Mo<sub>3</sub>Pd intermetallic [Pm-3n], on the lattice of Nb3Pd; rSCAN; electronic DOS in a window of about ±0.2 eV centered on the Fermi energy: 1.171 states/eV per atom
VW<sub>2</sub> intermetallic [I4/mmm]; r²SCAN; frequency of the lowest Γ-point optical mode (negative values denote imaginary frequencies): 164.1 cm-1
SnSe<sub>2</sub> (tin diselenide) [R-3m]; LDA (remark: without LO-TO splitting); highest phonon wavenumber at q = 0 (without LO–TO splitting): 244 cm-1
AlSe (aluminum monoselenide) [R-3m]; RPA@r2SCAN; formation energy from the elements: -0.9 eV per atom
Al<sub>5</sub>P<sub>3</sub>As<sub>2</sub> [I-4m2]; r²SCAN; elastic modulus C<sub>13</sub>: 62.64 GPa; elastic modulus C<sub>33</sub>: 129.3 GPa; elastic modulus C<sub>44</sub>: 63.82 GPa; Poisson's ratio ν<sub>H</sub> in the Hill approximation: 0.257; estimated Vickers hardness (empirical correlation): 7.454 GPa; longitudinal acoustic velocity (polycrystalline average): 7.175 km/s
Ag<sub>4</sub>TiS<sub>4</sub> (silver titanium sulfide) [I-42m], on the lattice of Ag4TiSe4; PBEsol; average distance from each atom to its closest neighbor: 2.434 Å; average nearest-neighbor distance at the 5-coordinate S site: 2.553 Å
Hf<sub>2</sub>SnS<sub>4</sub>Se<sub>2</sub> [Cm]; LDA; energy relative to the composition-weighted average of Sn<sub>3</sub>S<sub>4</sub>Se<sub>2</sub> and Hf<sub>3</sub>S<sub>4</sub>Se<sub>2</sub> in their Cm forms: 51.94 meV per atom
RhNi2Ag3 [P4/mmm]; HSE06 (remark: doubtful); frequency of the lowest Γ-point optical mode (negative values denote imaginary frequencies): 70.92 cm-1